Computed values

orthorhombic PSeCl9 [Ima2] was studied in r2SCAN+D4, where its density equals 2.45 g/cm³ and its energy above competing phases equals -16 meV/atom.

hexagonal RbHg(CO3)F [P-6] was studied in r2SCAN, where its density equals 5.41 g/cm³, its energy above competing phases equals -57 meV/atom and its cohesive energy equals 4.21 eV/atom.

Within r2SCAN, trigonal CuZrS2 [P3m1] is found to have a density of 5.02 g/cm³, an energy above competing phases of 163 meV/atom, a cohesive energy of 5.06 eV/atom and a states at Fermi level of 0.57 per eV per atom.

monoclinic Hg3In2Se6 [C2] was studied in optB86b-vdW, where its density equals 6.73 g/cm³ and its energy above competing phases equals 22 meV/atom.

Within r2SCAN, rhombohedral Ca2Pt3Ge [R-3m] is found to have a density of 11.08 g/cm³, an energy above competing phases of 5 meV/atom, a cohesive energy of 5.18 eV/atom and a states at Fermi level of 0.474 per eV per atom.

rhombohedral BaCuH [R-3m] was studied in r2SCAN+rVV10, where its density equals 5.05 g/cm³, its energy above competing phases equals 104 meV/atom, its cohesive energy equals 3.13 eV/atom and its states at Fermi level equals 0.59 per eV per atom.

Within r2SCAN+rVV10, rhombohedral MgInBr3 [R-3] is found to have a density of 3.99 g/cm³, an energy above competing phases of 63 meV/atom and a cohesive energy of 3.04 eV/atom.

NaLi4N [R-3m] was studied in r2SCAN, where its density equals 0.99 g/cm³, its energy above competing phases equals 32 meV/atom, its cohesive energy equals 2.29 eV/atom and its states at Fermi level equals 0.21 per eV per atom.